Calculated properties

When chalcopyrite CdSnP2 (I-42d) (carriers: electrons) is calculated with PBEsol, with the gap widened to HSE06's, the high-frequency dielectric constant with the band gap corrected to the HSE06 value is 10.1 and the static relative permittivity εr with the bandgap opened to match HSE06 is 12.9.
When zinc-blende InP (F-43m, no. 216) (carriers: electrons) is calculated with PBEsol, with the gap widened to HSE06's, the high-frequency dielectric constant with the band gap corrected to the HSE06 value is 9.5 and the static relative permittivity εr with the bandgap opened to match HSE06 is 12.5.